Simulation summary

reaction Rh(acac)(cod)* + H* → Rh(cod)* + Hacac* on Rh(111), Hacac: acetylacetone (enol), acac: acetylacetonate, cod: 1,5-cyclooctadiene | harmonic transition-state theory on RPBE//rev-vdW-DF2 (remark: the path may rise further; a lower path, on which other bonds change too, may exist; only an estimate, as no saddle converged) | 200 °C forward rate constant per site at unit coverages, log10(k/s⁻¹): 1.6 | 300 °C forward rate constant per site at unit coverages, log10(k/s⁻¹): 3.9 | 400 °C forward rate constant per site at unit coverages, log10(k/s⁻¹): 5.6 | base-10 logarithm of the per-site reverse rate constant in s⁻¹ at 300 °C and unit coverages: 1.3
Zn impurity at the coincidence-matched Ru(0001)/Ta(110) (bcc) heterointerface, one solute atom per 0.76 nm², matched at 6:5 surface cells, rotated by 19.5°, Ta strained by 0.2% and -1.8% | DFT (r2SCAN) (remark: this method missed its lab check; an idealized interface, with no sites tried inside the Ta; the conductor would break within itself first) | Rice-Wang change in work of separation per solute atom, solute on the Ta fracture surface (negative if embrittling): -0.41 eV | ΔW_sep (solute on the Ta fracture surface): -0.09 J m-2
amorphous SiO2 with a methylated surface, used as a model of SiOCH, having 2.8 Si-CH3 and 1.4 OH per square nanometer, bis(acetylacetonato)dicarbonylruthenium adsorbed on a full inhibitor layer of (dimethylamino)trimethylsilane (bound by SiMe3(NMe2) + H* → SiC3H9* + C2H7N; 0.7 per nm²), 1.45 nm² cell | optB88-vdW//r2SCAN+rVV10 (remark: not checked against measurements; one patch of a glass that a learned potential made; the slab may have a lower form) | E_ads of the molecule (negative = bound): -1.30 eV
a 5-atom Au cluster on bare MgO(100), lowest form found, unreacted with the surface | DFT (PBEsol) (remark: the same calculation in r2SCAN+rVV10 missed its lab check; the program warned about an electronic state) | binding energy per atom relative to isolated adatoms (positive = bound): 1.22 eV | E_(N−1) + E_1 − E_N (adsorbed clusters and isolated adatom): 1.16 eV | E_form per atom (vs. bulk metal): 1.34 eV | cohesive energy per atom of the adsorbed cluster, including its bonding to the surface, vs. free atoms (positive = bound): 2.40 eV | energy cost of dividing into two surface-bound clusters with 3 and 2 atoms: 1.20 eV